When thermal ALD of PtSi on Si-terminated PtSi(011) (axes b < a < c) from Pt(CH3)3Cp, then Si2Cl6, then H2 (doses: 10 Pa for 2 s then 100 Pa for 10 s then 100 Pa for 10 s, with 5 s purges) is calculated with a mean-field microkinetic model on rev-vdW-DF2 (worse than guessing on published processes) (remark: this model missed its lab check; the model has no sink for the precursor's carbon, so any that stays limits growth; saturation is unsure, as dense layers rebuild the surface; no growth of PtSi, with solid C favoured; that may be false, as this functional puts deposition too far uphill), the net Pt growth per cycle (200 °C) is 0.00 atoms/nm², the net Si growth per cycle (200 °C) is 0.00 atoms/nm², the net Pt growth per cycle (300 °C) is 0.00 atoms/nm² and the net Si growth per cycle (300 °C) is 0.00 atoms/nm².